DFT results

Crystal & Symmetry & Case & Functional & Remark & Surface energy per unit area [J/m2] \\
\hline
VHfTaO6 & P42nm & (100) surface, 9.5 Å film & CHGNet 0.3.0 (machine-learned potential) & - & 0.88 \\
Be2ZnSe3 & Cc & (010) slab, 16.9 Å film & PET-OMAD-S (machine-learned potential) & - & 0.50 \\
Y2Se3 & R-3c & (10-11) slab, 8.8 Å film & HSE06 & - & 0.29 \\
Ni3Si & Pm-3m & (311) surface, 7.3 Å film & HSE06 & doubtful: it includes the strain energy of another functional's geometry & 2.37 \\